First-principles data

1. monoclinic BRe₂ (C2/m, no. 12): DFT-r2SCAN volume 11.6 Å³ per atom
2. hexagonal Ga₇La₈Si₉ (P6̄m2, no. 187): r²SCAN+rVV10 volume 22.1 Å³ per atom
3. double perovskite Ca₂FeO₆Os: r²SCAN+U volume 11.4 Å³ per atom
4. monoclinic Al₃Fe₂Te₂ (P2/m, no. 10): DFT-r2SCAN volume 21.5 Å³ per atom